1. OH coadsorbed with acac on Ir(211) (acac preadsorbed at 1.6 nm⁻²), 1.82 nm² cell, acac: acetylacetonate: rev-vdW-DF2 (remark: the layer has a lower arrangement that the search missed; the search may have missed a lower arrangement of the layer) nearest surface Ir distance from adsorbate O 2.11 Å, O–H bond length in the adsorbate 0.98 Å